DFT results

Q: What does DD-r2SCAN give for Cuᵢ in quartz (SiO₂) (P3₂21, #154) (N↑ − N↓ equivalent to 1 μB at q = +2 and 0 μB at q = +1, higher-lying local minimum at q = +1) (remark: other motions may carry the capture; one vibration describes it poorly; such barriers missed their lab check, and real ones can be far lower)?
A: The Marcus barrier for hole capture in charge state +1 is 0.70 eV.

Q: What does HSE06 give for Bᵢ in monoclinic HfO₂ (P2₁/c, #14) (N↑ − N↓ equivalent to 0 μB at q = +3 and 1 μB at q = +2, higher-lying local minimum at q = +3) (remark: one charge is never the lowest (negative U); the host also self-traps holes; from an extrapolated curve; such barriers missed their lab check, and real ones can be far lower)?
A: The Marcus barrier for hole capture in charge state +2 is 0.73 eV.

Q: What does r²SCAN give for P_Si–Hᵢ in 4H-SiC (h configuration on the Si sublattice, M(q = +2) = 0 μ_B, M(q = +1) = 1 μ_B, with the q = +2 state metastable) (remark: one charge is never the lowest (negative U); the pair isn't bound at some charges; one vibration describes it poorly; from an extrapolated curve; such barriers missed their lab check, and real ones can be far lower)?
A: The Marcus barrier for electron capture in charge state +2 is 0.00 eV and the Marcus barrier for hole capture in charge state +1 is 0.01 eV.

Q: What does r²SCAN give for Br_O in α-Al₂O₃ (R-3c, #167) (N↑ − N↓ equivalent to 1 μB at q = +2 and 0 μB at q = +1, higher-lying local minimum at q = +2) (remark: one charge is never the lowest (negative U); one charge would lose its carrier to a band; from an extrapolated curve; such barriers missed their lab check, and real ones can be far lower)?
A: The Marcus barrier for hole capture in charge state +1 is 0.40 eV.

Q: What does HISS give for Mn_Si in zinc-blende SiGe (chemically ordered alloy, total spin moment of 3 μ_B in the 0 charge state and 4 μ_B in the -1 charge state) (remark: may be a broken-symmetry spin state; the carrier changes its orbital on the way; such barriers missed their lab check, and real ones can be far lower)?
A: The Marcus barrier for electron capture in charge state 0 is 1.29 eV and the Marcus barrier for hole capture in charge state -1 is 0.30 eV.

Task: estimate the HISS result for Ag_Ga in beta-Ga₂O₃ (gallium site having 6 oxygen neighbours, mean distance 2.00 Å, excess of spin-up over spin-down worth 2 μB at charge 0 and 1 μB at charge -1) (remark: such barriers missed their lab check, and real ones can be far lower).
Answer: Marcus barrier for electron capture in charge state 0 0.60 eV

Task: estimate the HISS result for Zn_Ga–Hᵢ in InGaZnO₄ (P2/m, #10) (ordered cations, spin moment of 1 μB in the +1 charge state and 0 μB in the 0 charge state) (remark: from an extrapolated curve; such barriers missed their lab check, and real ones can be far lower).
Answer: Marcus barrier for electron capture in charge state +1 0.97 eV, classical hole capture barrier at charge 0 from the configuration coordinate diagram 0.06 eV and Marcus barrier for hole capture in charge state 0 0.07 eV

Task: estimate the DD-r2SCAN result for C_Ge–V_Ge in Ge-I (spin-polarized, total moment 1 μB at charge state -1 and 2 μB at charge state -2) (remark: the spin is unsure; depends on the cell's size; such barriers missed their lab check, and real ones can be far lower).
Answer: Marcus barrier for electron capture in charge state -1 0.44 eV

Task: estimate the DD-r2SCAN result for As on N's site next to interstitial H in wurtzite GaN (P63mc) (net spin 1 μB at charge 0 and 0 μB at charge -1, in a metastable form at charge 0) (remark: one charge is never the lowest (negative U); other motions may carry the capture; the carrier moves to other atoms on the way, and a lower barrier may exist; such barriers missed their lab check, and real ones can be far lower).
Answer: Marcus barrier for hole capture in charge state -1 0.46 eV

Q: What does DD-r2SCAN give for Pd_Si in diamond cubic Si (spin-polarized, total moment 0 μB at charge state 0 and 1 μB at charge state -1) (remark: the spin is unsure; other motions may carry the capture; the carrier changes its orbital on the way; such barriers missed their lab check, and real ones can be far lower)?
A: The Marcus barrier for hole capture in charge state -1 is 0.89 eV.

Task: estimate the HISS result for Pd on Zn's site in wurtzite ZnO (P63mc) (net spin 3 μB at charge +1 and 2 μB at charge 0) (remark: such barriers missed their lab check, and real ones can be far lower).
Answer: Marcus barrier for electron capture in charge state +1 0.41 eV, classical hole capture barrier at charge 0 from the configuration coordinate diagram 0.10 eV and Marcus barrier for hole capture in charge state 0 0.07 eV

Q: What does DD-r2SCAN give for V_O in Si₂N₂O (Cmc2₁, #36) (spin-polarized, total moment 0 μB at charge state +2 and 1 μB at charge state +1) (remark: one charge is never the lowest (negative U); such barriers missed their lab check, and real ones can be far lower)?
A: The Marcus barrier for electron capture in charge state +2 is 1.23 eV, the classical hole capture barrier at charge +1 from the configuration coordinate diagram is 0.04 eV and the Marcus barrier for hole capture in charge state +1 is 0.01 eV.

Task: estimate the HISS result for Se_N in beta-Si₃N₄ (P6₃/m, #176) (on N bonded to 3 Si at 1.74 Å on average, magnetization 0 μB per cell at charge -1 and 1 μB per cell at charge -2, not the lowest-energy form at charge -1) (remark: it has rearranged away from the named sites; one charge is never the lowest (negative U); such barriers missed their lab check, and real ones can be far lower).
Answer: Marcus barrier for electron capture in charge state -1 0.05 eV

Q: What does HISS give for V_N in wurtzite AlN (P6₃mc, #186) (spin-polarized, total moment 0 μB at charge state -1 and 1 μB at charge state -2) (remark: the spin is unsure; a lower electronic state was found; the carrier changes its orbital on the way; such barriers missed their lab check, and real ones can be far lower)?
A: The Marcus barrier for electron capture in charge state -1 is 0.04 eV.

Q: What does r²SCAN give for a vacancy of O next to interstitial H in bixbyite In2O3 (Ia-3) (net spin 1 μB at charge +2 and 0 μB at charge +1, in a metastable form at charge +1) (remark: one charge is never the lowest (negative U); the pair isn't bound at some charges; the host also self-traps holes; from an extrapolated curve; such barriers missed their lab check, and real ones can be far lower)?
A: The Marcus barrier for hole capture in charge state +1 is 1.23 eV.

Q: What does r²SCAN give for S_O in m-ZrO₂ (on O bonded to 3 Zr at 2.09 Å on average, magnetization 0 μB per cell at charge +6 and 1 μB per cell at charge +5, not the lowest-energy form at charge +5) (remark: it has rearranged away from the named sites; one charge is never the lowest (negative U); an unsure charge correction; the host also self-traps holes; from an extrapolated curve; such barriers missed their lab check, and real ones can be far lower)?
A: The Marcus barrier for hole capture in charge state +5 is 2.07 eV.

Q: What does HISS give for Ru_Ga in ZB GaAs (spin-polarized, total moment 0 μB at charge state +1 and 1 μB at charge state 0) (remark: such barriers missed their lab check, and real ones can be far lower)?
A: The Marcus barrier for electron capture in charge state +1 is 1.06 eV, the classical hole capture barrier at charge 0 from the configuration coordinate diagram is 0.29 eV and the Marcus barrier for hole capture in charge state 0 is 0.23 eV.